Relaxed structures from a DFT study of an adlayer of atomic N on Al/Ru-terminated RuAl(110)

They can include metastable forms and reference structures, such as a clean host or a free molecule. Learned potentials proposed many of the starting structures, and made any amorphous part.

A slab (Al32N14Ru32), relaxed in rev-vdW-DF2 with the first 32 atoms held:
78
Lattice="10.3674 0 0 -3.4558 9.7744 0 0 0 22.5" pbc="T T F"
Ru 0.864 1.222 6
Al 3.456 1.222 6
Ru 6.048 1.222 6
Al 8.639 1.222 6
Al 0 3.665 6
Ru 2.592 3.665 6
Al 5.184 3.665 6
Ru 7.776 3.665 6
Ru -0.864 6.109 6
Al 1.728 6.109 6
Ru 4.32 6.109 6
Al 6.912 6.109 6
Al -1.728 8.553 6
Ru 0.864 8.553 6
Al 3.456 8.553 6
Ru 6.048 8.553 6
Al 0 0 8.116
Ru 2.592 0 8.116
Al 5.184 0 8.116
Ru 7.776 0 8.116
Ru -0.864 2.444 8.116
Al 1.728 2.444 8.116
Ru 4.32 2.444 8.116
Al 6.912 2.444 8.116
Al -1.728 4.887 8.116
Ru 0.864 4.887 8.116
Al 3.456 4.887 8.116
Ru 6.048 4.887 8.116
Ru -2.592 7.331 8.116
Al 0 7.331 8.116
Ru 2.592 7.331 8.116
Al 5.184 7.331 8.116
Al 6.905 6.099 10.049
Al 8.63 1.228 10.092
Al 3.489 1.269 10.079
Al -0.002 3.685 10.108
Al 1.736 6.102 10.092
Al -1.68 8.621 10.109
Al 3.475 8.557 10.108
Al 5.12 3.575 10.202
Ru 6.055 1.187 10.256
Ru 2.557 3.66 10.256
Ru 7.77 3.673 10.312
Ru -0.884 6.14 10.349
Ru 4.329 6.106 10.313
Ru 6.083 8.544 10.349
Ru 0.877 1.285 10.429
Ru 0.919 8.586 10.429
Ru 6.146 5.027 12.165
Ru 7.725 7.259 12.2
Ru 2.787 0.277 12.283
Ru 9.398 2.506 12.334
Ru 0.766 5.104 12.278
Ru 2.684 7.252 12.334
Ru 4.558 9.756 12.279
Al 6.711 2.196 12.392
N 7.723 3.733 12.411
Al 3.288 4.615 12.393
N 4.4 6.082 12.412
N -0.991 6.192 12.438
N 6.168 8.461 12.439
N 0.993 1.421 12.54
N 1.008 8.74 12.54
Ru 4.121 2.163 12.667
Al -0.112 7.561 13.406
Al -3.202 9.745 13.406
Al 1.349 2.99 13.468
Al 2.369 9.6 13.467
N 8.984 1.028 13.572
Al 8.524 4.949 13.58
N 1.43 6.369 13.572
Al 5.28 7.242 13.579
N -1.616 8.712 13.56
N 5.572 1.605 13.742
N 3.111 3.344 13.742
N -0.251 3.869 13.779
N 6.898 6.09 13.781
N 3.731 8.384 13.777

A slab (Al32N14Ru32), relaxed in rev-vdW-DF2 with the first 32 atoms held:
78
Lattice="10.3674 0 0 -3.4558 9.7744 0 0 0 22.5" pbc="T T F"
Ru 0.864 1.222 6
Al 3.456 1.222 6
Ru 6.048 1.222 6
Al 8.639 1.222 6
Al 0 3.665 6
Ru 2.592 3.665 6
Al 5.184 3.665 6
Ru 7.776 3.665 6
Ru -0.864 6.109 6
Al 1.728 6.109 6
Ru 4.32 6.109 6
Al 6.912 6.109 6
Al -1.728 8.553 6
Ru 0.864 8.553 6
Al 3.456 8.553 6
Ru 6.048 8.553 6
Al 0 0 8.116
Ru 2.592 0 8.116
Al 5.184 0 8.116
Ru 7.776 0 8.116
Ru -0.864 2.444 8.116
Al 1.728 2.444 8.116
Ru 4.32 2.444 8.116
Al 6.912 2.444 8.116
Al -1.728 4.887 8.116
Ru 0.864 4.887 8.116
Al 3.456 4.887 8.116
Ru 6.048 4.887 8.116
Ru -2.592 7.331 8.116
Al 0 7.331 8.116
Ru 2.592 7.331 8.116
Al 5.184 7.331 8.116
Al 8.632 1.23 10.102
Al 3.49 1.279 10.064
Al -0.027 3.657 10.1
Al 1.708 6.136 10.138
Al 6.889 6.075 10.05
Al -1.673 8.606 10.134
Al 3.5 8.597 10.089
Al 5.1 3.584 10.204
Ru 6.048 1.204 10.254
Ru 2.525 3.669 10.268
Ru 7.76 3.674 10.323
Ru -0.9 6.136 10.319
Ru 4.333 6.111 10.312
Ru 6.095 8.529 10.349
Ru 0.893 1.271 10.435
Ru 0.928 8.625 10.409
Ru 6.129 4.95 12.208
Ru 7.654 7.105 12.182
Ru 8.076 0.003 12.298
Ru 2.897 0.448 12.276
Ru 0.514 4.826 12.252
Ru 2.936 7.521 12.263
Al 6.729 2.166 12.393
Ru 9.384 2.453 12.367
N 7.754 3.692 12.443
Al 3.212 4.731 12.41
N 4.47 6.083 12.404
N 6.194 8.393 12.433
N 1.069 1.419 12.536
N -1.065 6.029 12.483
N 1.769 6.107 12.548
N 1.19 8.821 12.615
Al -0.137 7.602 12.665
Ru 4.191 2.311 12.781
N -1.532 8.673 13.276
Al -3.111 9.679 13.292
N 9.11 0.969 13.608
Al 1.341 2.913 13.596
Al 5.322 7.221 13.635
Al 2.467 9.696 13.621
Al 8.461 4.879 13.707
N 5.635 1.708 13.841
N 3.067 3.478 13.771
N 6.873 6.032 13.844
N -0.287 3.785 13.875
N 3.825 8.437 13.859

A slab (Al32N15Ru32), relaxed in rev-vdW-DF2 with the first 32 atoms held:
79
Lattice="10.3674 0 0 -3.4558 9.7744 0 0 0 22.5" pbc="T T F"
Ru 0.864 1.222 6
Al 3.456 1.222 6
Ru 6.048 1.222 6
Al 8.639 1.222 6
Al 0 3.665 6
Ru 2.592 3.665 6
Al 5.184 3.665 6
Ru 7.776 3.665 6
Ru -0.864 6.109 6
Al 1.728 6.109 6
Ru 4.32 6.109 6
Al 6.912 6.109 6
Al -1.728 8.553 6
Ru 0.864 8.553 6
Al 3.456 8.553 6
Ru 6.048 8.553 6
Al 0 0 8.116
Ru 2.592 0 8.116
Al 5.184 0 8.116
Ru 7.776 0 8.116
Ru -0.864 2.444 8.116
Al 1.728 2.444 8.116
Ru 4.32 2.444 8.116
Al 6.912 2.444 8.116
Al -1.728 4.887 8.116
Ru 0.864 4.887 8.116
Al 3.456 4.887 8.116
Ru 6.048 4.887 8.116
Ru -2.592 7.331 8.116
Al 0 7.331 8.116
Ru 2.592 7.331 8.116
Al 5.184 7.331 8.116
Al 8.656 1.194 10.08
Al 3.49 1.261 10.088
Al 0.003 3.701 10.087
Al 5.065 3.667 10.072
Al 1.734 6.096 10.097
Al 6.898 6.06 10.069
Al -1.685 8.611 10.108
Al 3.456 8.551 10.094
Ru 2.53 3.634 10.269
Ru 7.844 3.654 10.304
Ru -0.885 6.145 10.341
Ru 4.323 6.085 10.343
Ru 6.092 8.52 10.332
Ru 0.885 1.28 10.421
Ru 6.106 1.261 10.401
Ru 0.909 8.618 10.419
N 5.593 2.788 11.702
Ru -0.863 2.498 12.244
Ru 6.157 4.826 12.198
Ru 7.665 7.231 12.191
Ru 4.465 9.613 12.209
Ru 2.675 0.286 12.313
Ru 0.734 5.031 12.275
Ru 2.633 7.221 12.312
N 7.819 3.66 12.434
N -1.013 6.2 12.402
Al 3.176 4.546 12.476
N 4.338 5.957 12.45
N 6.123 8.457 12.47
N 0.977 8.748 12.522
N 0.922 1.391 12.585
Ru 4.13 2.118 12.879
Al 7.012 2.045 12.991
Al -0.166 7.575 13.367
Al 0.068 0.011 13.473
N 1.372 6.368 13.547
Al 5.242 7.157 13.535
Al 2.316 9.517 13.544
N 8.726 1.123 13.594
Al 1.326 2.944 13.553
Al 8.553 4.934 13.553
N -1.699 8.717 13.566
N 6.871 6.011 13.719
N -0.254 3.844 13.803
N 3.707 8.322 13.762
N 3.082 3.277 13.892
N 5.542 1.483 14.007

A slab (Al32N16Ru32), relaxed in rev-vdW-DF2 with the first 32 atoms held:
80
Lattice="10.3674 0 0 -3.4558 9.7744 0 0 0 22.5" pbc="T T F"
Ru 0.864 1.222 6
Al 3.456 1.222 6
Ru 6.048 1.222 6
Al 8.639 1.222 6
Al 0 3.665 6
Ru 2.592 3.665 6
Al 5.184 3.665 6
Ru 7.776 3.665 6
Ru -0.864 6.109 6
Al 1.728 6.109 6
Ru 4.32 6.109 6
Al 6.912 6.109 6
Al -1.728 8.553 6
Ru 0.864 8.553 6
Al 3.456 8.553 6
Ru 6.048 8.553 6
Al 0 0 8.116
Ru 2.592 0 8.116
Al 5.184 0 8.116
Ru 7.776 0 8.116
Ru -0.864 2.444 8.116
Al 1.728 2.444 8.116
Ru 4.32 2.444 8.116
Al 6.912 2.444 8.116
Al -1.728 4.887 8.116
Ru 0.864 4.887 8.116
Al 3.456 4.887 8.116
Ru 6.048 4.887 8.116
Ru -2.592 7.331 8.116
Al 0 7.331 8.116
Ru 2.592 7.331 8.116
Al 5.184 7.331 8.116
Ru 0.864 1.222 10.222
Al 3.456 1.222 10.223
Ru 6.048 1.222 10.222
Al 8.64 1.222 10.223
Al 0 3.666 10.223
Ru 2.592 3.666 10.231
Al 5.184 3.665 10.223
Ru 7.776 3.666 10.231
Ru -0.864 6.109 10.222
Al 1.728 6.109 10.223
Ru 4.32 6.109 10.222
Al 6.912 6.109 10.223
Al -1.728 8.553 10.223
Ru 0.864 8.553 10.231
Al 3.456 8.553 10.223
Ru 6.048 8.553 10.231
Al 1.753 2.48 12.347
Al 6.938 2.48 12.347
Al 3.431 4.853 12.347
Al 8.615 4.852 12.348
Al 0.026 7.368 12.347
Al 5.21 7.369 12.347
Al 1.704 9.739 12.348
Al 6.886 9.74 12.348
N 0.863 1.224 13.323
N 6.047 1.224 13.323
N -0.863 6.11 13.322
N 4.319 6.112 13.322
N 2.592 3.666 13.483
N 7.776 3.667 13.483
N 0.864 8.554 13.483
N 6.048 8.554 13.484
Ru 4.311 2.451 14.001
Ru 9.494 2.452 14.002
Ru 0.874 4.882 14.001
Ru 6.056 4.882 13.999
Ru 2.583 7.339 14.001
Ru 7.767 7.338 14
Ru -0.855 9.769 14
Ru 4.329 9.769 14.001
N 2.501 0.063 15.595
N 7.689 0.063 15.596
N -0.778 2.385 15.597
N 4.408 2.382 15.596
N 0.779 4.95 15.596
N 5.956 4.952 15.594
N -2.501 7.266 15.595
N 2.679 7.272 15.597
